Computed values

| Formula | Symmetry | Method | Heat of formation [eV/atom] |
|---|---|---|---|
| LaAuAl | P6̄m2 | PBEsol | -0.71 |